r²SCAN predicts that a tin atom occupying a gallium lattice site neighboring a selenium atom occupying an arsenic lattice site in ZB GaAs (charge 0, atom: As with 3 Ga at 2.42 to 2.44 Å and 1 Sn at 2.68 Å, 2.7 Å from the defect) has a QTAIM atomic charge of As in the ground state of -0.70 e and an As Bader charge variation ΔQ with respect to the perfect lattice of -0.03 e.